DFT results

crystal; symmetry; method; cell volume per atom [Å³/atom]
YGa2ScN4; P-42m; MACE-MPA-0 (machine-learned potential); 14
Li2PdIn intermetallic; #216; GGA-PBEsol; 16